calcite-type cadmium carbonate by r2SCAN -> theoretical lowest direct bandgap 4.40 eV